DFT-PBEsol predicts that PbCdSSe (#25) has a computed minimum direct band gap of 1.229 eV.
r2SCAN+D3(BJ) predicts that Cd<sub>4</sub>Se<sub>2</sub>STe (#25) (+1.5% [100] uniaxial strain) has a computed minimum direct band gap of 0.894 eV.
DFT-r2SCAN predicts that NaAsNBr (#160) has a computed minimum direct band gap of 1.737 eV.
HSE03 predicts that a sheet of ScSbSeTe2 has a computed minimum direct band gap of 1.243 eV.
HSE06@PBE gives ordered Ge<sub>0.25</sub>Si<sub>0.75</sub> (#8) a computed minimum direct band gap of 1.237 eV.
HSE06@PBE predicts that In<sub>2</sub>PBr (#187) (at 1 GPa) has a computed minimum direct band gap of 0.752 eV.
DFT-HSE06 gives KMgSb (#129) (at the lattice parameters of KMgBi) a computed minimum direct band gap of 1.892 eV.
DFT-HSE06 predicts that a sheet of ZrSSe has a computed minimum direct band gap of 1.402 eV.
optB86b-vdW predicts that ordered In<sub>0.75</sub>Al<sub>0.25</sub>N (#6) has a computed minimum direct band gap of 0.392 eV.
GW (G0W0 from PBE) gives zincblende indium(III) phosphide (#216) (biaxial ε<sub>∥</sub> = -0.5%, (001) plane) a computed minimum direct band gap of 1.039 eV. In experiments on unstrained InP (sphalerite, F-43m), the band gap is 1.3 eV.
HSEsol predicts that scandium aluminate (#167) (at 2.5 GPa) has a computed minimum direct band gap of 5.781 eV.
GW (G0W0 from PBE) predicts that cubic BaTiO3 (Pm-3m) (-4.5% biaxial strain in the (001) plane) has a computed minimum direct band gap of 3.231 eV. In the lab, unstrained BaTiO3 (Pm-3m) shows a band gap of 3.41 eV (thermal gap from high-temperature equilibrium conductivity (above 600 C), conductivity minimum vs PO2).